Simulation summary

HfSn4Se10 (space group P-3m1) (-0.75% equibiaxial strain in (0001)) was studied in SevenNet-l3i5+D3(BJ) (machine-learned potential), where its energy relative to the unstrained structure equals 0.971 meV per atom and its mean in-plane normal stress in the tension-positive convention equals -0.818 GPa.

Within MS1, NiAs-type magnesium monosulfide is found to have a ΔHf of -1.5 eV per atom. Measurements on MgS (Fm-3m) find a formation enthalpy of -82.2 kcal/mol (marked doubtful in source).

La4AsS3 (space group R-3m) was studied in PET-OMat-S (machine-learned potential), where its elastic tensor component C44 equals 56.85 GPa, its Poisson's ratio from the Hill-averaged bulk and shear moduli equals 0.291, its vL (polycrystal) equals 4.639 km s⁻¹, its polycrystalline transverse sound velocity equals 2.519 km s⁻¹ and its Debye temperature derived from elastic moduli equals 280.8 K.

Within HSE06+D3(BJ), C4H2N2O4 (space group P21/c) is found to have a calculated energy gap of 3.8 eV.

Within SevenNet-0 (machine-learned potential), Zr3Ni2Cu (space group P4/mmm) (remark: without LO-TO splitting) is found to have a highest Γ-point phonon frequency of 150 cm^-1.

In3AlNP3 (space group Amm2) was studied in SevenNet-0 (machine-learned potential), where its shear modulus (VRH average) equals 17.42 GPa, its Hill-averaged Young's modulus equals 48.14 GPa, its Poisson's ratio from the Hill-averaged bulk and shear moduli equals 0.382, its Vickers hardness (empirical model) equals 2.630 GPa, its vL (polycrystal) equals 4.480 km s⁻¹ and its polycrystalline transverse sound velocity equals 1.958 km s⁻¹.

Mn2CoPt2Fe3 (space group Amm2) was studied in r2SCAN, where its ΔHf equals -0.3 eV per atom.

Within LDA, HfV (space group Pm-3m) (tetrahedral magnetic structure) is found to have a magnetic moment of 0.0 Bohr magnetons per atom.

CeSF (cerium fluorosulfide) (space group P4/nmm) was studied in r2SCAN, where its density of states within about 0.2 eV of the Fermi energy equals 1.564 states/eV per atom, its spin polarisation of the electronic states near the Fermi level equals 98.00 % and its maximum local spin moment equals 0.941 μ_B.

Au2ZnSiSe2Te2 (space group C2) was studied in PBEsol, where its ΔHf equals -0.1 eV per atom.

Sn3Pb3STe5 (space group Cm) (-2.4% equibiaxial strain in (001)) was studied in HSE06, where its maximum distance from Sn to its first-shell neighbors equals 3.733 Å and its (001) out-of-plane strain equals 2.150 %.

V6TaMn (space group Cmmm) was studied in r2SCAN, where its density of states within about 0.2 eV of the Fermi energy equals 1.318 states/eV per atom.

Ba2YZrO6 (space group C2/m) (under 10 GPa) was studied in PBEsol (remark: doubtful: the average over energy may be far from the value at the Fermi level itself, and can even change the other way), where its density of states within about 0.2 eV of the Fermi energy equals 1.034 states/eV per atom.

CeAuGe (space group P63mc) (-2.4% biaxial strain in the (11-20) plane) was studied in LDA (remark: doubtful: the average over energy may be far from the value at the Fermi level itself, and can even change the other way), where its density of states within about 0.2 eV of the Fermi energy equals 3.223 states/eV per atom.

Within PET-OMat-S (machine-learned potential), ordered In0.5Ga0.5Sb (space group P3m1) is found to have an incompressibility of 39 GPa.

Within PBEsol, Cd4Mg3S6Se (space group R3m) is found to have a ΔHf of -0.9 eV per atom.